{"formula": "(1 1 0)-oriented Ta₂MoAu surface", "sg": "Fm-3m", "xc": "r2SCAN+rVV10", "work function [eV]": 4.80}
{"formula": "(0 0 1)-oriented LiOsP surface", "sg": "P4/nmm", "xc": "r2SCAN+rVV10", "work function [eV]": 2.65}
{"formula": "(0001)-oriented SrTh₂Au₂Si₄ surface", "sg": "P-6m2", "xc": "PBE", "work function [eV]": 1.94}
{"formula": "DyAcSi", "sg": "Pnma", "case": "(201) surface", "xc": "r2SCAN", "work function [eV]": 2.83}
{"formula": "LaSi2", "sg": "P6/mmm", "case": "(11-21) surface", "xc": "PBE", "work function [eV]": 3.21}
{"formula": "(0 1 0)-oriented MgCoGa₂ surface", "sg": "Pnma", "case": "no spin", "xc": "r2SCAN", "work function [eV]": 3.95}
{"formula": "(0 0 1)-oriented Ba₂Pd₂Cd surface", "sg": "Immm", "xc": "r2SCAN", "work function [eV]": 2.01}
{"formula": "(1 1 0)-oriented RaRh₂ surface", "sg": "P4₃32", "xc": "r2SCAN", "work function [eV]": 2.34}
{"formula": "(1 1 0)-oriented BaSrPd₂ surface", "sg": "Fm-3m", "xc": "r2SCAN", "work function [eV]": 2.48}
{"formula": "(0 0 1)-oriented PtGa₄ surface", "sg": "P4/mmm", "xc": "r2SCAN", "work function [eV]": 4.07}
{"formula": "(1 1 1)-oriented AcIn₃ surface", "sg": "Pm-3m", "xc": "r2SCAN+rVV10", "work function [eV]": 3.40}
{"formula": "(0 1 0)-oriented Ca₂Si₃ surface", "sg": "Cmcm", "xc": "r2SCAN", "work function [eV]": 1.84}
{"formula": "(0001)-oriented LiAc₂Ir₃ surface", "sg": "R-3m", "xc": "PBE", "work function [eV]": 2.46}
{"formula": "(1 1 0)-oriented AcPt₃S₄ surface", "sg": "Pm-3n", "xc": "r2SCAN+rVV10", "work function [eV]": 5.06}
{"formula": "(1 1 2)-oriented HoPd₂Si₂ surface", "sg": "I4/mmm", "xc": "r2SCAN", "work function [eV]": 4.40}
{"formula": "(0 1 0)-oriented BaLaGa surface", "sg": "Cmcm", "xc": "PBE", "work function [eV]": 2.25}
{"formula": "(0 0 1)-oriented MoSi2-type Zr₂Pd surface", "xc": "r2SCAN+rVV10", "work function [eV]": 4.37}
{"formula": "(1 1 1)-oriented Pt₂Be surface", "sg": "Fm-3m", "xc": "PBE", "work function [eV]": 5.26}
{"formula": "BaCo2Ge2", "sg": "I4/mmm", "case": "(001) surface", "xc": "r2SCAN", "work function [eV]": 1.32}
{"formula": "Pt2AuGa", "sg": "P2/m", "case": "(101) surface", "xc": "r2SCAN", "work function [eV]": 5.06}
{"formula": "(1 0 0)-oriented AcPd₂Si₂ surface", "sg": "I4/mmm", "xc": "r2SCAN", "work function [eV]": 3.77}
{"formula": "(0 0 1)-oriented Zr₂Bi surface", "sg": "I4/mmm", "xc": "r2SCAN+rVV10", "work function [eV]": 4.34}
{"formula": "TlHf2TiS6", "sg": "P-62m", "case": "(0001) surface, another cut", "xc": "r2SCAN", "work function [eV]": 2.92}
{"formula": "Pt2Ge", "sg": "Pnma", "case": "(011) surface", "xc": "r2SCAN", "work function [eV]": 4.93}